Computed values

Y2NiAs2 (P63/mmc), (10-14) surface, no spin; r2SCAN meta-GGA; work function: 3.5 eV
(012) Sm2CrNiSi4 surface (Pmmn); r2SCAN meta-GGA; work function: 3.0 eV
B19 WIr (Pmma), (111) surface; r2SCAN meta-GGA; work function: 4.9 eV
Co4Pt (I4/m), (231) surface; r2SCAN meta-GGA; work function: 4.7 eV